Simulation summary

CsTlIn2Cl4 [P2/m] was studied in GGA-PBEsol (remark: doubtful), where its hole conductivity effective mass (directional harmonic mean) equals 1.218 m0.

Within rVV10, GaAlSe3 [Cmc21] is found to have a hole conductivity effective mass (directional harmonic mean) of 0.407 m0, a GH of 18.00 GPa, a Hill Young's modulus EH of 46.65 GPa and a ν_VRH of 0.296.

MgBaTeSe [#6] was studied in GGA-PBEsol, where its hole conductivity effective mass (directional harmonic mean) equals 0.297 m0, its GH equals 19.25 GPa, its Hill Young's modulus EH equals 50.04 GPa, its maximum zone-centre phonon frequency ω_max of the modelled cell equals 254.1 1/cm, its mixing energy relative to BaMgTe2 and BaMgSe2 in the R3m structure equals 27.78 meV atom⁻¹ and its ν_VRH equals 0.300.

MgHg3Zn2S2Se4 [P1] was studied in r²SCAN, where its hole conductivity effective mass (directional harmonic mean) equals 0.215 m0, its maximum zone-centre phonon frequency ω_max of the modelled cell equals 332.0 1/cm and its mixing energy relative to Mg2ZnSSe2 and Hg2ZnSSe2 in the Imm2 structure equals 2.196 meV atom⁻¹.

GaCsPH [#156] was studied in r²SCAN, where its hole conductivity effective mass (directional harmonic mean) equals 0.670 m0.

Within r²SCAN, Ag2GaInO4 [P-3m1] (remark: doubtful) is found to have a hole conductivity effective mass (directional harmonic mean) of 1.261 m0.

Within r2SCAN+D3(BJ), Y2B2O4SeS [#8] (remark: doubtful) is found to have a hole conductivity effective mass (directional harmonic mean) of 0.815 m0.

TaSbO5 [#129] was studied in GGA-PBEsol (remark: doubtful), where its hole conductivity effective mass (directional harmonic mean) equals 1.919 m0.

CdBaAsH [#129] was studied in TASK, where its hole conductivity effective mass (directional harmonic mean) equals 0.396 m0.

Within EV93, Ca2ZnO3 [Immm] (remark: doubtful) is found to have a hole conductivity effective mass (directional harmonic mean) of 1.230 m0.

Within TASK, MgThBr6 [C2/m] is found to have a hole conductivity effective mass (directional harmonic mean) of 1.741 m0.

Al4CdSb4Te [#160] was studied in LDA, where its hole conductivity effective mass (directional harmonic mean) equals 0.195 m0.

Li3PTeSe3 [Cm] was studied in MVS, where its hole conductivity effective mass (directional harmonic mean) equals 1.196 m0.

RbMg4SbBi2 [#123] was studied in r2SCAN+D3(BJ)-ATM, where its hole conductivity effective mass (directional harmonic mean) equals 0.468 m0.

Cs6Te2SeS [P3] was studied in MN15-L, where its hole conductivity effective mass (directional harmonic mean) equals 1.464 m0.

Within r²SCAN, Li5NaBr2I4 [#65] is found to have a hole conductivity effective mass (directional harmonic mean) of 0.961 m0 and a maximum zone-centre phonon frequency ω_max of the modelled cell of 263.5 1/cm.

Pb3Zn2Te5 [#119] was studied in r²SCAN, where its hole conductivity effective mass (directional harmonic mean) equals 0.416 m0.

RhLiNa2H6 [#164] was studied in GGA-PBEsol, where its hole conductivity effective mass (directional harmonic mean) equals 1.362 m0, its GH equals 13.98 GPa, its Hill Young's modulus EH equals 34.05 GPa, its elastic constant C11 equals 51.37 GPa and its elastic constant C12 equals 10.64 GPa.

Ta2CaSr2BaO9 [#164] was studied in GGA-PBEsol (remark: doubtful), where its hole conductivity effective mass (directional harmonic mean) equals 1.362 m0.

Within LDA, Al2AsSb [#160] is found to have a hole conductivity effective mass (directional harmonic mean) of 0.194 m0.

Within LDA, Zn2HgMgSe4 [#156] is found to have a hole conductivity effective mass (directional harmonic mean) of 0.141 m0.

Within HSE, RbNa2AgSO [Pmn21] is found to have a hole conductivity effective mass (directional harmonic mean) of 2.050 m0, a GH of 10.45 GPa, a Hill Young's modulus EH of 27.49 GPa, a maximum zone-centre phonon frequency ω_max of the modelled cell of 579.1 1/cm, a ν_VRH of 0.315 and a longitudinal wave velocity of the polycrystalline aggregate of 3.453 km s⁻¹.

GaAl5InP4Sb3 [#8] was studied in r²SCAN, where its hole conductivity effective mass (directional harmonic mean) equals 0.336 m0, its maximum zone-centre phonon frequency ω_max of the modelled cell equals 426.2 1/cm and its mixing energy relative to InGa6P4Sb3 and InAl6P4Sb3 in the Cm structure equals 6.936 meV atom⁻¹.

Within r²SCAN, YCsSe2 [#166] is found to have a hole conductivity effective mass (directional harmonic mean) of 0.495 m0.